An ordered monolayer of the silanetriol C8H20O3Si (O-H* + R-Si(OH)3 → O-Si(OH)2R* + H2O, R = octyl) on monoclinic ZrO2(-111) hydroxylated to 4.5 bridging OH nm⁻² was studied in BEEF-vdW on rev-vdW-DF2 geometries (remark: this kind of calculation missed its lab check; the silanes aren't cross-linked; at one density or more, includes a rearrangement of the surface; at one density or more, protons moved, so the layer isn't quite the equation's product), where its energetically most favourable coverage on a per-molecule basis, of 2.25 and 4.51 equals 2.25 molecules/nm².